DFT results

Q: What does rVV10 give for a nanosheet of monoclinic MnFeCl$_{4}$ (C2/m, monoclinic) (2 layers)?
A: The work function φ is 5.83 eV.